compound & space group & method & remark & result \\
\hline
cubic Ga2 Ge2 O7 & Fd$\bar{3}$m, cubic & MACE-MPA-0 (machine-learned potential) & - & formation energy -1.68 eV per atom \\
monoclinic F1 Mg1 O2 Sb1 & P2$_{1}$/m, monoclinic & r2SCAN+rVV10 & without LO-TO splitting & highest zone-center phonon 696 cm⁻¹ \\